Computed values

rutile TaO2 in P42/mnm by r2SCAN -> density 10.07 g/cm³, energy above competing phases 84 meV/atom, cohesive energy 7.35 eV/atom, states at Fermi level 0.37 per eV per atom [lab value: density 10 g/cm³ (tetragonal, 298 K)]
NbZnSb in P4/nmm by r²SCAN+rVV10 -> density 8.10 g/cm³, energy above competing phases 278 meV/atom, cohesive energy 3.74 eV/atom, states at Fermi level 0.84 per eV per atom